- 4H-carborundum, vanadium-for-Si substitution neighboring F at an interstitial site, 4H polytype, charge -1, spin 1/2, on the hexagonal site of Si, about Cs symmetry, nucleus: C with 3 Si at 1.83 to 1.90 Å and 1 V at 2.03 Å, 2.03 Å from the atom with the most spin, mean of 3 alike: DD-PBE0 on HSE06 geometries (remark: a mean over unlike nuclei or directions) isotropic ¹³C hyperfine coupling a -16.7 MHz, axial ¹³C hyperfine coupling b (A∥ = a + 2b) -1.20 MHz, net spin on the atom (in its Voronoi cell) -0.022 electrons
- cubic carbon (space group Fd3̄m, #227), W at a substitutional site (W_C), charge 0, spin 1, about Td symmetry, nucleus: C with 4 C at 1.52 to 1.54 Å, 5.07 Å from the atom with the most spin, mean of 12 alike: DD-PBE0 on HSE06 geometries isotropic ¹³C hyperfine coupling a 1.10 MHz, axial ¹³C hyperfine coupling b (A∥ = a + 2b) 0.14 MHz, net spin on the atom (in its Voronoi cell) 0.001 electrons